Computed values

rev-vdW-DF2 run on Cu3Au-type TaIr3 (remark: without LO-TO splitting) finished: highest zone-center phonon = 176 cm-1
r²SCAN+D3(BJ) run on In4TeSe2S (#8), biaxial ε_∥ = -1.5%, (100) plane (remark: without LO-TO splitting) finished: highest zone-center phonon = 278 cm-1
HSE06+D3(BJ) run on NbMoS3Se (P3m1) (remark: without LO-TO splitting) finished: highest zone-center phonon = 455 cm-1
PBEsol run on Ba2HfSe4 (#139), biaxial ε_∥ = +1.5%, (001) plane (remark: without LO-TO splitting) finished: highest zone-center phonon = 221 cm-1
r2SCAN run on InAl2NP2 (#119) (remark: without LO-TO splitting) finished: highest zone-center phonon = 496 cm-1
PBEsol run on Hf3Rh6Zn2Ga (#71), under 5 GPa pressure (remark: without LO-TO splitting) finished: highest zone-center phonon = 219 cm-1
PBEsol run on K2ThSb2 (P-3m1) (remark: without LO-TO splitting) finished: highest zone-center phonon = 143 cm-1
HSE06 run on RuSi (Pnma) (remark: without LO-TO splitting) finished: highest zone-center phonon = 441 cm-1
PBEsol run on GeS2 (#58) (remark: without LO-TO splitting) finished: highest zone-center phonon = 397 cm-1
PBEsol run on Ti2Sn3C5 (#156) (remark: without LO-TO splitting) finished: highest zone-center phonon = 712 cm-1
r2SCAN run on RbLiGeF6 (#149), constrained to the CsLiGeF6 lattice (remark: without LO-TO splitting) finished: highest zone-center phonon = 603 cm-1
HSE06 run on rocksalt YN (#225), applied [001]–[110] shear of +2.4% (remark: without LO-TO splitting) finished: highest zone-center phonon = 206 cm-1
PET-OMAD-S (machine-learned potential) run on Cu2HgSnSe3Te (#8), biaxial ε_∥ = -1.5%, (010) plane (remark: without LO-TO splitting) finished: highest zone-center phonon = 220 cm-1
N12 run on KZn2BO3Cl2 (#155) (remark: without LO-TO splitting) finished: highest zone-center phonon = 1293 cm-1
PBEsol run on ZrCuGe2 (P4/nmm) (remark: without LO-TO splitting) finished: highest zone-center phonon = 253 cm-1
PBEsol run on HfSi (#63) (remark: without LO-TO splitting) finished: highest zone-center phonon = 419 cm-1
PBEsol run on Sc3Bi2Se (#71), constrained to the Sc3Sb2Se lattice (remark: without LO-TO splitting) finished: highest zone-center phonon = 248 cm-1
PBEsol run on LiAgAl2Se4 (#121), applied [110]–[001] shear of +3.6% (remark: without LO-TO splitting) finished: highest zone-center phonon = 406 cm-1
r2SCAN run on HgV2O6 (#12) (remark: without LO-TO splitting) finished: highest zone-center phonon = 979 cm-1
HSE06 run on CaCdO2 (#123) (remark: without LO-TO splitting) finished: highest zone-center phonon = 410 cm-1
SevenNet-l3i5 (machine-learned potential) run on L12-ordered CrPt3 (remark: without LO-TO splitting) finished: highest zone-center phonon = 196 cm-1
PET-OMat-S (machine-learned potential) run on Ba2GaAl (#160), biaxial ε_∥ = +3%, (0001) plane (remark: without LO-TO splitting) finished: highest zone-center phonon = 234 cm-1
PET-OMat-S (machine-learned potential) run on NaAlTe2 (#5) (remark: without LO-TO splitting) finished: highest zone-center phonon = 349 cm-1
r2SCAN run on CsAcSe2 (P63/mmc), +1.6% biaxial strain in the (11-20) plane (remark: without LO-TO splitting) finished: highest zone-center phonon = 166 cm-1